According to ωB97X-D3(BJ), the product complex of the gas-phase ligand exchange AlHCl2 + SiH4 → AlH2Cl + SiH3Cl (singlet) has a Si-Cl bond distance (bond that forms during the reaction) of 2.11 Å and a Si-Cl MBO (bond formed on reaction) of 0.93.
According to rev-vdW-DF2, substitutional Zr at the Si site 0.3 Å below the Ni/Si-terminated NiSi(111) surface (unit cell with b < a < c) (remark: this method missed its lab check on pure metals) has a substitution energy E_sub (Zr on the Si site, elemental solid reference states) of -0.41 eV and a segregation energy E_seg with respect to the same type of site at a depth of 4.9 Å (negative if this site is favoured) of -1.04 eV.